Calculated properties

[PBEsol+D3(BJ)] CdZnO2 (I-42d), neutral V_Cd, 32-atom cell: calculated gap between filled and empty levels = 0.000 eV
[DFT-r2SCAN] TiPdSi (Pnma), As_Si, 1 in 16: calculated gap between filled and empty levels = 0.000 eV
[DFT-r2SCAN] In2Ga5As6Sb (R3m), neutral O_i, 42-atom cell: calculated gap between filled and empty levels = 0.086 eV
[DFT-HSE06] Pb5Sn3SSe7 (Pm), Ga substituting for Sn (next to 2 S and 4 Se), 1 in 6: calculated gap between filled and empty levels = 0.000 eV
[GW (G₀W₀@r²SCAN)] Ga2SiO5 (Cmcm), Ni_Ga, 25% Ni: calculated gap between filled and empty levels = 1.730 eV
[DFT-HSE06] NaAlPb2O6 (R3), neutral Al-on-Pb antisite (site 2 of 2), 40-atom cell: calculated gap between filled and empty levels = 0.894 eV, net spin moment of the cell = 1 μB, largest spin moment on one atom = 0.279 μB
[DFT (LDA)] ZnSnAsSb (I2_12_12_1), Ag_Zn, 1 in 10: calculated gap between filled and empty levels = 0.000 eV
[DFT-HSE06] Ga2Al3N5 (R3m), neutral V_Ga (site 1 of 2), 40-atom cell: calculated gap between filled and empty levels = 1.004 eV, net spin moment of the cell = 3 μB, largest spin moment on one atom = 0.647 μB
[DFT-r2SCAN] In5AlP5Sb (P3m1), Ge_P (site 2 of 5), 1 in 15 (remark: doubtful: the moment doesn't fit the electron count, so bands are partly filled on this k-mesh): calculated gap between filled and empty levels = 0.000 eV
[DFT-PBEsol] Pb3CdSeTe3 (Amm2), Al substituting for Pb (next to 2 Se and 4 Te), 1 in 12: calculated gap between filled and empty levels = 0.000 eV
[DFT-r2SCAN] Ge11Si (R3), neutral Si vacancy, 48-atom cell: calculated gap between filled and empty levels = 0.000 eV
[r²SCAN+D3(BJ)] InGa3Se2S2 (P-3m1), neutral V_Ga (next to 1 In and 3 S), 48-atom cell: calculated gap between filled and empty levels = 0.000 eV
[DFT-PBEsol] Hf4O (R-3), neutral V_Hf (14-fold site), 30-atom cell: calculated gap between filled and empty levels = 0.000 eV
[DFT-PBEsol] In5Al3As6Sb2 (P1), neutral Sb_i, 32-atom cell: calculated gap between filled and empty levels = 0.000 eV
[DFT-HSE06] rock-salt SnTe, Cr_Sn, 1 in 16 (remark: doubtful: the moment doesn't fit the electron count, so bands are partly filled on this k-mesh): calculated gap between filled and empty levels = 0.000 eV, net spin moment of the cell = 4.75 μB, largest spin moment on one atom = 4.114 μB
[r²SCAN+D4] In3Ga2AlAs6 (Pm), neutral As_Ga (site 1 of 2), 24-atom cell: calculated gap between filled and empty levels = 0.000 eV
[DFT-HSE06] Hg2ZnS2Se (Cm), P_S (site 4 of 4), 1 in 12 (remark: doubtful: a missing or small moment may come from starting with too little spin, or none): calculated gap between filled and empty levels = 0.000 eV
[optB88-vdW] WAlO4 (C2/m), Pb_Al, 1 in 6: calculated gap between filled and empty levels = 0.194 eV
[N12] Cu2CoSnSe4 (I-42m), Bi substituting for Sn, 1 in 4 (remark: doubtful: the moment doesn't fit the electron count, so bands are partly filled on this k-mesh): calculated gap between filled and empty levels = 0.000 eV
[v2-sregTM] Ge2Si (P1), C substituting for Ge (site 2 of 8), 1 in 16: calculated gap between filled and empty levels = 0.000 eV
[MN15] GaAl5P4As2 (P3m1), Zn substituting for Al (site 1 of 5), 5% Zn: calculated gap between filled and empty levels = 0.000 eV
[DFT-PBEsol] Ba2RuAlO6 (R-3m), neutral V_Ba (site 1 of 2), 40-atom cell (remark: not the ground state; doubtful): calculated gap between filled and empty levels = 0.000 eV
[DFT-HSE06] Ge2Sb4S3Te5 (Cm): calculated gap between filled and empty levels = 0.082 eV
[DFT-PBEsol] B6PAs3Sb2 (P3m1), neutral V_As (site 3 of 3), 48-atom cell: calculated gap between filled and empty levels = 0.000 eV
[DFT-PBEsol] BaCuN (P-1), O substituting for N (site 1 of 2), 1 in 12: calculated gap between filled and empty levels = 0.000 eV
[r²SCAN+SOC] VFe2Ga (Fm-3m), Zn_Ga, 1 in 8: calculated gap between filled and empty levels = 0.000 eV
[rev-vdW-DF2] Hg3ZnTe4 (R3m), Ag_Hg (site 3 of 3), 1 in 12: calculated gap between filled and empty levels = 0.000 eV
[r²SCAN+D3(BJ)] β-HgS (F-43m), Ga_Hg, 1 in 27: calculated gap between filled and empty levels = 0.000 eV
[r²SCAN-L] In7GaP7Sb (Cm): calculated gap between filled and empty levels = 0.052 eV
[DFT-PBEsol] Cd4Zn2S3Te3 (P1), Au_Cd (site 3 of 4), 1 in 8: calculated gap between filled and empty levels = 0.000 eV
[r²SCAN+rVV10] InAl3PAs3 (P3m1), S_P (next to 3 Al and 1 In), 1 in 6: calculated gap between filled and empty levels = 0.000 eV
[GAM] In2Ga2BAs5 (I-4m2): calculated gap between filled and empty levels = 0.019 eV